Simulation summary

According to HSEsol, the (010) surface of Ti4Ni2P3 (Amm2) (10.7 Å film) has a calculated band gap of 0.00 eV.
At the DFT-HSE06 level, BiInO3 (Pna21) shows a calculated band gap of 4.23 eV.
According to PBEsol+SOC, the FeCo5Al6 (010) surface (Cmmm) (slab thickness = 6.0 Å) has a calculated band gap of 0.00 eV.
At the DFT-PBEsol level, the MgS2 (001) surface (Pa-3) (slab thickness = 12.1 Å) shows a calculated band gap of 2.34 eV.